Calculations on a shorted ferroelectric capacitor with P4mm KNbO3(001) meeting the terminal Rh plane of RhAl(001) at both interfaces (16 cation planes, lower termination NbO2, upper termination KO, CsCl-structured RhAl electrodes epitaxially strained to the film, no intermixing, single domain, P away from the lower interface) with r2SCAN+rVV10 (remark: not checked against measurements; the electrode is strained by up to 5.6%; sensitive to the k-mesh; carriers spilled into the film in r2SCAN+rVV10, so barriers and fields reflect a pinned band edge, not the interface) yield an electric flux density D at mid-thickness of the film of 35.5 μC/cm2.